DFT results

Ta₂Nb₃CN₄ (P6̄m2), substitutional vanadium impurity at the Nb site (site 2 of 2), 1 out of 12 by PBEsol → density of states N(E) averaged over approximately EF ± 0.4 eV 0.320 states/eV per atom